## Hg4Se3S (P-43m)
PET-MAD-S 1.6 (machine-learned potential) results
elastic Debye temperature: 142.8 K

## PbSnTe2 (P4/mmm)
PBEsol results
elastic Debye temperature: 204.9 K
experiment: Pb0.50Sn0.50Te (alloy, NaCl type, Fm-3m): Debye temperature = 181.7 K (6.8e+19 carriers per cm³, from elastic constants)

## AlScGaInO6 (R3)
MACE-MPA-0 (machine-learned potential) results
elastic Debye temperature: 582.1 K

## In4Ga4As4BiSb3 (R3m)
PET-OMat-S (machine-learned potential) results
elastic Debye temperature: 226.9 K

## Y2PN (P4/mmm)
PBE results
elastic Debye temperature: 492.6 K

## Sc3AlN4 (Pm-3m)
PET-OMAD-S+D3(BJ) (machine-learned potential) results
elastic Debye temperature: 955.3 K

## ordered CdTe0.75Se0.25 (P-43m)
LDA results
elastic Debye temperature: 169.2 K

## NaSbO2 (C2/c)
MACE-MPA-0 (machine-learned potential) results
elastic Debye temperature: 267.6 K

## Te5Se (C2)
r2SCAN+D3(BJ) results
elastic Debye temperature: 157.8 K

## TaRbCs2O8 (I-42m)
LDA results
elastic Debye temperature: 201.5 K

## TaNbN2 (P-6m2)
PBEsol results
elastic Debye temperature: 651.5 K

## ordered HgTe0.5Se0.5 (P-4m2)
Stillinger-Weber (force field) results
elastic Debye temperature: 149.6 K

## HfIn3Sc3MgO12 (C2)
MACE-MPA-0+D3(BJ) (machine-learned potential) results
elastic Debye temperature: 320.5 K

## ordered Rb0.75Na0.25F (Pm-3m)
AM05 results
elastic Debye temperature: 245.8 K

## ordered Si0.75Ge0.25 (P-4m2)
r2SCAN results
elastic Debye temperature: 547.0 K

## V2CdMnO7 (C2)
CHGNet 0.3.0 (machine-learned potential) results
remark: not the ground state
elastic Debye temperature: 292.4 K

## Hf3Nb5C7N (Amm2)
PET-MAD-S 1.6 (machine-learned potential) results
elastic Debye temperature: 611.8 K

## MgZn4S5 (Imm2)
MACE-MPA-0 (machine-learned potential) results
elastic Debye temperature: 337.1 K

## D03 WTa3
PET-MAD-S 1.6 (machine-learned potential) results
elastic Debye temperature: 203.6 K

## ordered InGa0.5Al0.5O3 (R3)
MACE-MPA-0 (machine-learned potential) results
elastic Debye temperature: 533.4 K

## Na4MgTe2Cl2 (I4/mmm)
r2SCAN results
elastic Debye temperature: 248.3 K

## ordered CaTe0.5Se0.5 (P4/mmm)
PBEsol results
elastic Debye temperature: 284.5 K

## ordered Mg0.25Zn0.75O (Pm-3m)
r2SCAN results
elastic Debye temperature: 593.4 K

## In5Ag2 (C2/m)
PBEsol results
elastic Debye temperature: 93.22 K

## ordered HgS0.125Se0.125Te0.75 (Pmm2)
MACE-MPA-0+D3(BJ) (machine-learned potential) results
elastic Debye temperature: 128.7 K

## W3ZrHf2N6 (P-6)
PET-OMat-S (machine-learned potential) results
elastic Debye temperature: 493.3 K

## ordered Sr2AlTa0.5Nb0.5O6 (I4/mmm)
SevenNet-0 (machine-learned potential) results
elastic Debye temperature: 592.1 K

## Ga5InAs6 (P31m)
PBEsol results
elastic Debye temperature: 310.4 K

## NiPtTe2 (R3m)
LDA results
elastic Debye temperature: 191.9 K

## zinc-blende Si0.5Ge0.5
GFN1-xTB (tight binding) results
elastic Debye temperature: 383.9 K

## SnSi3CGe3 (Cm)
PET-OMAD-S (machine-learned potential) results
elastic Debye temperature: 407.5 K

## ZrHfCSi (Pmc2_1)
MACE-MPA-0 (machine-learned potential) results
elastic Debye temperature: 412.8 K